Simulation summary

compound & symmetry & system & theory & remark & result \\
\hline
ScInGa$_2$O$_6$ & R3 & +2.25% biaxial strain in the (0001) plane & r²SCAN & doubtful & hole conductivity effective mass (directional harmonic mean) 2.050 m_e \\
Li$_2$CdSiSe$_4$ & I$\bar{4}$ & - & PBEsol+D3(BJ) & - & hole conductivity effective mass (directional harmonic mean) 0.921 m_e \\
BiSb5Te9 & - & sheet, -2% uniaxial strain in its plane, at right angles to a shortest lattice vector & PBE & - & hole conductivity effective mass (directional harmonic mean) 0.456 m_e; elastic strain energy 2.245 meV atom⁻¹; uniaxial stress as force per unit width (positive for tension) -1.101 N/m \\
InGaSe$_2$ & P6$_3$mc & - & LDA & doubtful: the gap is so narrow that the bands may be inverted & hole conductivity effective mass (directional harmonic mean) 0.086 m_e \\
K$_5$LiSe$_3$ & P$\bar{6}$2m & - & PBEsol & doubtful & hole conductivity effective mass (directional harmonic mean) 2.434 m_e \\
cubic BaTiO$_3$ & - & -1% biaxial strain in the (111) plane & LDA & doubtful & hole conductivity effective mass (directional harmonic mean) 1.103 m_e \\
CdZn$_2$Se$_3$ & P3m1 & +0.5% uniaxial strain along [11-20] & PBE & - & hole conductivity effective mass (directional harmonic mean) 0.250 m_e; elastic strain energy 0.115 meV atom⁻¹; uniaxial stress (tension positive) 0.281 GPa \\
Pb$_2$AlTaO$_6$ & P4/mmm & +1% biaxial strain in the (001) plane & PBE & - & hole conductivity effective mass (directional harmonic mean) 0.482 m_e; elastic strain energy 2.379 meV atom⁻¹; mean in-plane stress (negative in compression) 3.225 GPa \\